Calculations on RbTiCl4 (C2/c) with r2SCAN+U+rVV10 yield a DOS effective mass m$_d$* of the conduction band of 3.5 m0, an effective conduction band density of states (300 K) of 1.7e+20 cm⁻³, a separation between the lowest conduction band and the next one of the same spin of 0.06 eV, an energy separation to the opposite-spin conduction band minimum of 0.66 eV, a hole effective mass m$_p$* of 3.8 m0 and an effective hole mass for density of states calculations of 2.6 m0. With r2SCAN+rVV10, we obtain for TiZnBaSe$_4$ (P4/nbm) a DOS effective mass m$_d$* of the conduction band of 1.4 m0, an effective conduction band density of states (300 K) of 4e+19 cm⁻³, a gap to the next-higher conduction band of 0.06 eV, a hole effective mass m$_p$* of 0.87 m0, an effective hole mass for density of states calculations of 1.5 m0 and a valence-band effective DOS at 300 K of 4.6e+19 cm⁻³. Calculations on ZnMg$_2$S$_3$ (Cc) with r2SCAN yield a DOS effective mass m$_d$* of the conduction band of 0.26 m0, an effective conduction band density of states (300 K) of 3.3e+18 cm⁻³, a gap to the next-higher conduction band of 1.09 eV, a hole effective mass m$_p$* of 1.3 m0, an effective hole mass for density of states calculations of 3.3 m0 and a valence-band effective DOS at 300 K of 1.5e+20 cm⁻³. With r2SCAN, we obtain for La$_6$Ge$_2$RuS$_{14}$ (P3) a DOS effective mass m$_d$* of the conduction band of 3.5 m0, an effective conduction band density of states (300 K) of 1.7e+20 cm⁻³, a gap to the next-higher conduction band of 0.13 eV, a hole effective mass m$_p$* of 17 m0, an effective hole mass for density of states calculations of 15 m0 and a valence-band effective DOS at 300 K of 1.4e+21 cm⁻³. Calculations on Be$_{17}$Ca$_{12}$O$_{29}$ (F$\bar{4}$3m) with r2SCAN yield a DOS effective mass m$_d$* of the conduction band of 0.86 m0, an effective conduction band density of states (300 K) of 2e+19 cm⁻³, a gap to the next-higher conduction band of 1.71 eV, a hole effective mass m$_p$* of 1.2 m0, an effective hole mass for density of states calculations of 1.2 m0 and a valence-band effective DOS at 300 K of 3.2e+19 cm⁻³. With r2SCAN+rVV10, we obtain for LaSAt (R$\bar{3}$m) a DOS effective mass m$_d$* of the conduction band of 3.7 m0, an effective conduction band density of states (300 K) of 1.8e+20 cm⁻³, a gap to the next-higher conduction band of 0.66 eV, a hole effective mass m$_p$* of 0.92 m0, an effective hole mass for density of states calculations of 0.95 m0 and a valence-band effective DOS at 300 K of 2.3e+19 cm⁻³. With r2SCAN+U, we obtain for Cu$_3$NiO$_6$H$_6$Br$_2$ (R$\bar{3}$m) a DOS effective mass m$_d$* of the conduction band of 11 m0, an effective conduction band density of states (300 K) of 9.5e+20 cm⁻³, a separation between the lowest conduction band and the next one of the same spin of 0.16 eV, a hole effective mass m$_p$* of 4.8 m0, an effective hole mass for density of states calculations of 8.0 m0 and a valence-band effective DOS at 300 K of 5.7e+20 cm⁻³. With r2SCAN+rVV10, we obtain for Tl2BeSnTe4 (I-42m) a DOS effective mass m$_d$* of the conduction band of 0.81 m0, an effective conduction band density of states (300 K) of 1.8e+19 cm⁻³, a gap to the next-higher conduction band of 0.61 eV, a hole effective mass m$_p$* of 0.52 m0, an effective hole mass for density of states calculations of 0.99 m0 and a valence-band effective DOS at 300 K of 2.5e+19 cm⁻³. With r2SCAN+U, we obtain for MgFeNpO6 (P-31c) a DOS effective mass m$_d$* of the conduction band of 47 m0, an effective conduction band density of states (300 K) of 8e+21 cm⁻³, a separation between the lowest conduction band and the next one of the same spin of 0.00 eV, a hole effective mass m$_p$* of 5.0 m0, an effective hole mass for density of states calculations of 5.9 m0 and a valence-band effective DOS at 300 K of 3.6e+20 cm⁻³. Calculations on SnCs$_2$Br$_2$Cl$_2$ (I4/mmm) with r2SCAN+rVV10 yield a DOS effective mass m$_d$* of the conduction band of 0.80 m0, an effective conduction band density of states (300 K) of 1.8e+19 cm⁻³, a gap to the next-higher conduction band of 0.00 eV, a hole effective mass m$_p$* of 0.23 m0, an effective hole mass for density of states calculations of 0.78 m0 and a valence-band effective DOS at 300 K of 1.7e+19 cm⁻³. With r2SCAN, we obtain for KNaMgO2 (C2/c) a DOS effective mass m$_d$* of the conduction band of 0.40 m0, an effective conduction band density of states (300 K) of 6.4e+18 cm⁻³, a gap to the next-higher conduction band of 2.35 eV, a hole effective mass m$_p$* of 6.1 m0, an effective hole mass for density of states calculations of 7.1 m0 and a valence-band effective DOS at 300 K of 4.8e+20 cm⁻³. Calculations on CdMgRb$_2$As$_2$ (P$\bar{4}$m2) with r2SCAN+rVV10 yield a DOS effective mass m$_d$* of the conduction band of 0.14 m0, an effective conduction band density of states (300 K) of 1.3e+18 cm⁻³, a gap to the next-higher conduction band of 0.65 eV, a hole effective mass m$_p$* of 0.59 m0, an effective hole mass for density of states calculations of 1.9 m0 and a valence-band effective DOS at 300 K of 6.4e+19 cm⁻³. With r2SCAN+U, we obtain for InMnF$_4$ (P$\bar{1}$) a DOS effective mass m$_d$* of the conduction band of 1.4 m0, an effective conduction band density of states (300 K) of 4.2e+19 cm⁻³, a separation between the lowest conduction band and the next one of the same spin of 0.03 eV, a hole effective mass m$_p$* of 9.1 m0, an effective hole mass for density of states calculations of 12 m0 and a valence-band effective DOS at 300 K of 1e+21 cm⁻³. Calculations on Nb$_4$CsCl$_{11}$ (Pmma) with r2SCAN yield a DOS effective mass m$_d$* of the conduction band of 4.0 m0, an effective conduction band density of states (300 K) of 2e+20 cm⁻³, a gap to the next-higher conduction band of 0.00 eV, a hole effective mass m$_p$* of 3.2 m0, an effective hole mass for density of states calculations of 6.9 m0 and a valence-band effective DOS at 300 K of 4.6e+20 cm⁻³. With r2SCAN+rVV10, we obtain for VRbOBr$_4$ (C2) a DOS effective mass m$_d$* of the conduction band of 6.7 m0, an effective conduction band density of states (300 K) of 4.3e+20 cm⁻³, a gap to the next-higher conduction band of 1.28 eV, a hole effective mass m$_p$* of 3.6 m0, an effective hole mass for density of states calculations of 8.4 m0 and a valence-band effective DOS at 300 K of 6.1e+20 cm⁻³. With r2SCAN, we obtain for Rb$_3$CsP$_2$O$_7$ (C2/m) a DOS effective mass m$_d$* of the conduction band of 0.45 m0, an effective conduction band density of states (300 K) of 7.5e+18 cm⁻³, a gap to the next-higher conduction band of 1.29 eV, a hole effective mass m$_p$* of 6.6 m0, an effective hole mass for density of states calculations of 6.9 m0 and a valence-band effective DOS at 300 K of 4.6e+20 cm⁻³.